Task: estimate the r²SCAN+rVV10 result for the band of the antisymmetric N-H stretch of weakly hydrogen-bonded NH2 bonded to Si (5 modes per cell) at the reacting site after the step N-H* + MoCl5 → N-MoCl4* + HCl on β-Si₃N₄(0001) with 6.0 NH₂/nm² and 6.0 NH/nm² (1.5 nm² cell) (remark: such values missed their lab check in r2SCAN+rVV10; the product may have lower forms).
Answer: harmonic vibrational frequency of the band's lowest mode 3585 cm-1 and ν̃_harm of the band's highest-wavenumber component 3622 cm-1

Task: estimate the LAK on r²SCAN geometries result for an In atom (bonded to 4 O; 3.86 Å from the defect) at an O vacancy holding one H (charge +1; as H on metal; the missing O was bonded to 1 Ga and 3 Zn; nearest metals Ga at 1.7 Å, Zn at 2.0 Å, Zn at 2.3 Å, Zn at 2.6 Å and Ga at 3.8 Å) in low-density non-crystalline InGaZnO₄ (mass density 4.75 g/cm³) (remark: such values missed their lab check, which had only other elements; a learned potential made the glass).
Answer: C_Q (e²qQ/h) of ¹¹⁵In 155 MHz

Q: What does PBEsol ΔSCF on r²SCAN+rVV10 geometries give for a C atom (bonded to 3 H and C; C-C 1.49 Å) of gaseous acetylacetone (enol) (Hacac) (isolated molecule)?
A: The vacuum-referenced C 1s core-level binding energy calibrated against one experimental peak is 291.20 eV and the C 1s XPS peak shift in binding energy, referenced to C with 4 bonded H neighbours in CH₄ vapour is 0.36 eV.

Task: estimate the DFT (PBEsol) result for Sr-substituted polar orthorhombic HfO₂ with Sr on 3.12% of cation sites and 1.56% of the O sites vacant to compensate it (stress-free, one quasi-random Hf31SrO63 cell) (remark: not checked against measurements).
Answer: unit-cell parameter a 5.240 Å, b-axis length 5.023 Å and c-axis length 5.065 Å